DFT results

DFT-HSE06 run on Ag2Au2BiIn2Sb (space group No. 38) (remark: doubtful: it includes the strain energy of another functional's geometry) finished: energy of mixing from In2Au4BiSb and In2Ag4BiSb in the Amm2 structure = 3.401 meV/atom